BCl₃ + SiH₃ → BCl₂ + SiH₃Cl (abstraction, gas phase)
functional: transition-state theory with Eckart tunneling on r²SCAN-D4//ωB97X-D3(BJ)
log10 of the rate constant in cm³ molecule⁻¹ s⁻¹ (100 °C, high-pressure limit): -18.3
log10 of the rate constant in cm³ molecule⁻¹ s⁻¹ (200 °C, high-pressure limit): -17.2
log10 of the rate constant in cm³ molecule⁻¹ s⁻¹ (300 °C, high-pressure limit): -16.5
log10 of the rate constant in cm³ molecule⁻¹ s⁻¹ (400 °C, high-pressure limit): -15.9